Calculated properties

Formula & Space group & Functional & Result \\
\hline
Ba2OClF & P3m1 & r2SCAN+rVV10 & electrons per atom (filled shells, Ba 5p) 6.0; band centre from the valence band top (filled shells, Ba 5p) -10.97 eV; electrons per atom (filled shells, O 2p) 5.5; band centre from the valence band top (filled shells, O 2p) -0.36 eV; electrons per atom (filled shells, Cl 3p) 5.8; band centre from the valence band top (filled shells, Cl 3p) -3.03 eV \\
SbP5O15 & P2_1/m & r2SCAN+rVV10 & electrons per atom (filled shells, O 2p) 4.8; band centre from the valence band top (filled shells, O 2p) -4.36 eV \\
Co8Ge2B3 & Pmmn & r2SCAN & electrons per atom (filled shells, B 2p) 2.7; band centre from the Fermi level (filled shells, B 2p) -5.46 eV \\
Sn3CaBa3 & Cmcm & r2SCAN & electrons per atom (filled shells, Ba 5p) 6.0; band centre from the Fermi level (filled shells, Ba 5p) -14.16 eV; electrons per atom (filled shells, Sn 5s) 1.7; band centre from the Fermi level (filled shells, Sn 5s) -6.83 eV; electrons per atom (filled shells, Sn 5p) 3.8; band centre from the Fermi level (filled shells, Sn 5p) -1.47 eV \\
Ni4Nb5P4 & I4/m & r2SCAN & electrons per atom (filled shells, Nb 4d) 4.4; band centre from the Fermi level (filled shells, Nb 4d) -3.06 eV; electrons per atom (filled shells, Ni 3d) 8.8; band centre from the Fermi level (filled shells, Ni 3d) -2.39 eV; electrons per atom (filled shells, P 3p) 3.6; band centre from the Fermi level (filled shells, P 3p) -5.52 eV \\
Sn12Au4Sr & Im-3 & r2SCAN & electrons per atom (filled shells, Au 5d) 9.5; band centre from the Fermi level (filled shells, Au 5d) -5.37 eV; electrons per atom (filled shells, Sn 5s) 1.6; band centre from the Fermi level (filled shells, Sn 5s) -7.09 eV; electrons per atom (filled shells, Sn 5p) 2.7; band centre from the Fermi level (filled shells, Sn 5p) -2.87 eV \\
Ga2IrLa2 & C2/m & r2SCAN & electrons per atom (filled shells, La 5d) 2.1; band centre from the Fermi level (filled shells, La 5d) -2.23 eV; electrons per atom (filled shells, La 4f) 0.2; band centre from the Fermi level (filled shells, La 4f) -1.65 eV; electrons per atom (filled shells, Ir 5d) 8.0; band centre from the Fermi level (filled shells, Ir 5d) -2.68 eV \\
PuNiCaS3 & Cmcm & r2SCAN & electrons per atom (filled shells, Ni 3d) 8.8; band centre from the Fermi level (filled shells, Ni 3d) -1.81 eV; electrons per atom (filled shells, Pu 6d) 2.5; electrons per atom (filled shells, Pu 5f) 5.3; band centre from the Fermi level (filled shells, Pu 5f) -1.41 eV; electrons per atom (filled shells, S 3p) 4.7 \\
RhTi10Sb5 & I422 & r2SCAN & electrons per atom (filled shells, Sb 5p) 3.8; band centre from the Fermi level (filled shells, Sb 5p) -3.90 eV \\
D022 Al3Zr & - & r2SCAN & electrons per atom (filled shells, Zr 4d) 3.5; band centre from the Fermi level (filled shells, Zr 4d) -1.82 eV; electrons per atom (filled shells, Al 3p) 2.1; band centre from the Fermi level (filled shells, Al 3p) -3.10 eV \\
Zn5Au3 & Cmmm & r2SCAN & electrons per atom (filled shells, Au 5d) 9.8; band centre from the Fermi level (filled shells, Au 5d) -5.33 eV; electrons per atom (filled shells, Zn 3d) 10; band centre from the Fermi level (filled shells, Zn 3d) -7.99 eV \\
Cu5RuZr6 & Cmmm & r2SCAN & electrons per atom (filled shells, Zr 4d) 3.2; band centre from the Fermi level (filled shells, Zr 4d) -2.10 eV; electrons per atom (filled shells, Ru 4d) 7.4; band centre from the Fermi level (filled shells, Ru 4d) -2.66 eV; electrons per atom (filled shells, Cu 3d) 9.6; band centre from the Fermi level (filled shells, Cu 3d) -3.34 eV \\